DFT results

| formula | system | theory | remark | favored defect charge state with the Fermi level at EV of β-Ga2O3 [e] | stable charge state at EF = CBM of β-Ga2O3 [e] |
|---|---|---|---|---|---|
| C on O's site with added H near the interface of amorphous Al2O3 on β-Ga2O3(-201) | 0.8 Å into the β-Ga2O3 from interface 1 | TASK | one site in one model; shallow levels aren't counted; the passivant doesn't stay bonded at the defect; the defect moves or rebonds away from this site; includes a wider rearrangement of the stack | 7 | -1 |
| interstitial H near the amorphous SiO2/β-Ga2O3(-201) interface | 1.5 Å into the amorphous SiO2 from interface 2, bonded to 1 O at charge +1, bonded to 1 Ga at charge -1 | HISS | one site in one model; shallow levels aren't counted | 1 | -1 |